compound	system	method	remark	result
P42/nmc Hf0.5Zr0.5O2 containing 6.25 cation% Si and non-compensating O vacancies on 3.12% of the O sublattice	fully relaxed, single Hf15Zr15Si2O62 SQS	HSE06 on r2SCAN+rVV10 geometries	not checked against measurements; the tetragonal cell is distorted, and is tetragonal only on average	calculated band gap (counting any defect levels) 1.8 eV
substitutional Ge on the In site in freestanding InSe monolayer	-	r2SCAN+rVV10	a lower bound, as the guest's own compounds aren't counted; not checked against measurements	formation energy when neutral (In-rich, with Ge from diamond-structure Ge) 1.82 eV; formation energy when neutral (Se-rich, with Ge from diamond-structure Ge) 0.62 eV
tetragonal SrTiO3	H_i-V_Sr associate, charge 0, spin 1/2, about C1 symmetry, nucleus: H with 1 O at 0.97 Å, part of the defect, 3.6 Å from the atom with the most spin	PBEsol on HSE06 geometries	this charge is never the stable one; some of the distortion may be the host's own	isotropic ¹H hyperfine coupling a -0.01 MHz; axial ¹H hyperfine coupling b (A∥ = a + 2b) 0.94 MHz; net spin on the atom (in its Voronoi cell) 0.000 electrons
a-InGaZnO (In:Ga:Zn = 4:1:1)	O atom (bonded to 2 In and 1 Ga; 1.66 Å from the defect) at interstitial H (charge +1; as a hydroxyl; nearest metals In at 2.7 Å, Ga at 2.7 Å, In at 2.7 Å, In at 2.8 Å and In at 2.9 Å)	r²SCAN	not checked against measurements; a learned potential made the glass; without the cell's charged background, about 0.2 eV higher per unit of positive charge; with the core hole its sign may differ	initial-state O 1s binding-energy shift (relative to its element's mean in the defect-free film) 0.50 eV; initial-state O 1s binding-energy shift (relative to the same atom without the defect) 0.43 eV